We ran rev-vdW-DF2 on the reaction Mo(N(CH3)2)4(g) + 3 (CH3)3CNH2(g) → Mo(s) + 3 CH3C(CH2)CH3(g) + HN(CH3)2(g) + 6 HCN(g) + 10 H2(g) (remark: this method missed its lab check, putting depositions too far uphill) and found that its electronic reaction energy is 14.03 eV, its reaction free energy with each gas at 1 bar (200 °C) is 0.58 eV, its reaction free energy with each gas at 1 bar (300 °C) is -1.67 eV and its reaction free energy with each gas at 1 bar (400 °C) is -3.94 eV.

When the reaction Ru(acac)3(g) + 33/17 BH3(g) → Ru(s) + 33/17 BH2OC(CH3)(CHC(CH3)(O))(g) + 15/17 CH3CHO(g) + 1.456 C2H4(g) + 0.6176 CO2(g) (acac: acetylacetonate) is calculated with r2SCAN+rVV10//rev-vdW-DF2 (remark: this method missed its lab check, putting depositions too far uphill), the electronic reaction energy is -2.88 eV, the reaction free energy with each gas at 1 bar (200 °C) is -4.40 eV, the reaction free energy with each gas at 1 bar (300 °C) is -4.72 eV and the reaction free energy with each gas at 1 bar (400 °C) is -5.04 eV.